Computed values

Formula & Case & Functional & avg. d(Ba–O_carboxyl) [Å] & Average Ba–O distance to the hydroxo ligands [Å] & ⟨r(Ba–OH2)⟩ [Å] & Number of H-bonds donated by the solute to the outer waters & Hydrogen-bond number N$_{HB}$ (donor: outer waters, acceptor: solute) \\
\hline
water-solvated [Ba(C$_2$H$_4$NO$_2$)(OH)(H$_2$O)$_6$] complex & dodecahedral, singlet, ligand bound by 1 carboxyl O; ligand, in any protonation state: glycinate & B3LYP-D4/C-PCM with 12 explicit outer waters & 2.770 & 2.731 & 2.914 & 9 & 9 \\